Calculated properties

| formula | space group | functional | result |
|---|---|---|---|
| C18H14MnN8O4 | P-1 | r²SCAN+rVV10 | average QTAIM atomic volume of Mn 9.8 Å3; average QTAIM atomic volume of C 9.4 Å3; average QTAIM atomic volume of O 15.7 Å3; average QTAIM atomic volume of N 21.2 Å3; average QTAIM atomic volume of H 5.5 Å3 |
| Rh3NdB | Pm-3m | r²SCAN | partial DOS of Nd 5d states at E_F per eV and Nd atom 0.075; partial DOS of Rh 4d states at E_F per eV and Rh atom 0.83; partial DOS of B 2p states at E_F per eV and B atom 0.030 |
| CoOs2F12 | P-1 | r²SCAN+U+rVV10 | average partial charge on cobalt by Bader partitioning 1.60 e; average partial charge on osmium by Bader partitioning 2.75 e; average partial charge on fluorine by Bader partitioning -0.59 e |
| Pd4Li3Sb | I4/mmm | r²SCAN | reflectance at a wavelength of 450 nm 51 %; reflectance at a wavelength of 550 nm 55 %; reflectance at a wavelength of 633 nm 58 %; reflectance at a wavelength of 650 nm 58 % |